Experimentally, Co2GdB2 (I4/mmm) has a saturation moment per atom of 1.28 μB. At the PBEsol+SOC level, Co$_{2}$GdB$_{2}$ (space group I4/mmm, no. 139) shows a net moment of 1.39 μB per atom. According to mBEEF, AlFeCr$_{2}$ (110) (space group F$\bar{4}$3m, no. 216) (6.0 Å film) (remark: doubtful) has a net moment of 0.66 μB per atom. According to PBEsol, NiCo$_{2}$Rh (space group P3m1, no. 156) has a net moment of 1.16 μB per atom. According to HSEsol, NiPt$_{6}$Mn$_{2}$ (space group Fmmm, no. 69) (remark: not the ground state) has a net moment of 1.19 μB per atom. At the r²SCAN level, a (101)-oriented film of Ru$_{2}$WTa$_{3}$ (about 9 Å thick ({310} on the underlying cubic axes), with Co for the outermost Ru) shows a net moment of 0.15 μB per atom. At the HSE12s level, the (100) surface of LuFe2Si2 (space group I4/mmm) (3.9 Å film) shows a net moment of 1.02 μB per atom. According to HSE06, Cu$_{2}$Ag$_{2}$TeO$_{6}$ (010) (space group C2/m, no. 12) (8.8 Å film) (remark: not the ground state) has a net moment of 0.18 μB per atom. At the r²SCAN level, CoFe$_{2}$ (11$\bar{2}$0) (space group P$\bar{6}$m2, no. 187) (3.6 Å film) shows a net moment of 2.67 μB per atom. According to revTPSS, Cs2KMoBr3Cl3 (space group Fmm2) has a net moment of 0.15 μB per atom. According to HISS, a (10-10) film of Hf6Sb2As (about 13 Å thick (on the ordered crystal's own axes), with Ti for the outermost Hf) has a net moment of 0.32 μB per atom. At the r²SCAN level, terbium dodecaboride (space group Fm$\bar{3}$m, no. 225) shows a net moment of 0.45 μB per atom. According to HSE06, the (100) surface of K2CuVSe4 (space group Fddd) (4.2 Å film) has a net moment of 0.25 μB per atom. At the PBEsol level, Ga$_{5}$FeRu$_{4}$ (101) (space group P4/mmm, no. 123) (11.7 Å film) shows a net moment of 0.14 μB per atom. At the PBEsol level, FeCa$_{4}$O$_{5}$ (110) (space group I4/m, no. 87) (10.4 Å film) shows a net moment of 0.41 μB per atom. At the HISS level, PdCo$_{5}$ (space group P$\bar{3}$m1, no. 164) (remark: doubtful: the cells may be in different spin or electronic states, so their differences needn't come from the stated change) shows a net moment of 1.68 μB per atom. At the PBEsol level, RbDyO2 (space group R-3m) shows a net moment of 1.25 μB per atom.